crystal, symmetry, system, theory, remark, result
CuPt-ordered AlGaAs2, "R3m, rhombohedral", +0.75% uniaxial strain along [0001], PET-OMat-S+D3(BJ) (machine-learned potential), -, volume 23.0 Å³/atom
NiPtFe6, "P4/mmm, tetragonal", -, PET-OMat-S (machine-learned potential), doubtful: it relaxed to a cell whose proportions differ from the given one's by over 8%, elastic constant C44 96.09 GPa; Poisson's ratio (Hill average) 0.338; longitudinal speed of sound in a polycrystal 4.489 km/s; transverse speed of sound in a polycrystal 2.219 km/s; elastic Debye temperature 321.7 K
Ru2NbTi, "P4/mmm, tetragonal", -2.25% uniaxial strain along [110], DFT (PBE), -, volume 15.1 Å³/atom
AuMg2Ge, "F-43m, cubic", -, PET-OMat-S (machine-learned potential), -, lowest optical phonon at the zone centre (negative if imaginary) 56.11 cm⁻¹
AuNi4Co2Fe, "Pmm2, orthorhombic", -, DFT (PBEsol), -, density of states within about 0.2 eV of the Fermi level 1.017 states/eV per atom; spin polarisation near the Fermi level -68.41 %; largest spin moment on one atom 2.665 μB
Ge8SSe7, "Pm, monoclinic", -, LDA+SOC, -, hole mass (harmonic mean over directions) 0.403 m_e
TaNbW2Si8, Cmm2, Cmm2 order with 25% unlike pairs, DFT (PBEsol), -, volume 13.9 Å³/atom
Hf4S7Se, "P3m1, trigonal", -0.75% biaxial strain in the (0001) plane, PBE+D3(BJ), -, theoretical smallest direct gap 0.880 eV
CuInS2, -, sheet, DFT (PBE), -, electron affinity 4.56 eV
HS, "P41212, tetragonal", -, DFT (LDA), -, volume 13.4 Å³/atom
WZ gallium arsenide, -, "+1.5% uniaxial strain along [0001], other dimensions held", MACE-MPA-0+D3(BJ) (machine-learned potential), -, lowest optical phonon at the zone centre (negative if imaginary) 66.27 cm⁻¹
InBNAs, "P3m1, trigonal", at 2 GPa, r2SCAN+rVV10, -, theoretical band gap 0.00 eV
CuAu-ordered Ga2PAs, "P-4m2, tetragonal", -, GFN1-xTB (tight binding), -, bulk modulus 63 GPa
Y2InGaO6, P-6m2, -, SevenNet-0+D3(BJ) (machine-learned potential), -, energy of formation -2.74 eV/atom
CdI2-type rhodium ditelluride, -, -, DFT (LDA), -, density of states at the Fermi level 0.531 states/eV per atom; mean Fermi velocity 6.652 10⁵ m/s
Ni2Te3O8, "C2/c, monoclinic", -, PBE+U, -, largest spin moment on one atom 1.790 μB